Computed values

Compound & System & Method & Result \\
\hline
gaseous BCl2I⁻ & doublet, anion of: dichloroiodoborane & ωB97X-D3(BJ) & distance between the central B atom and a coordinating Cl atom 1.833 Å; d(B–I) 2.244 Å; angle between two B–Cl bonds 113 °; angle subtended at B by Cl and I 112 ° \\
protonolysis reaction BCl3(g) + HCOOH(g) → BCl2OCHO(g) + HCl(g) & - & ωB97X-D3(BJ) & r(B–Cl) of the reacting bond in the first reactant 1.74 Å; Mayer's bond order for the reacting boron-chlorine bond in the first-listed reactant 1.33; B partial charge in the first reactant (Hirshfeld scheme) 0.16 e; bond distance d(H–O) (reactant 2, reacting bond) 0.97 Å; Mayer's bond order for the reacting hydrogen-oxygen bond in the second-listed reactant 0.95 \\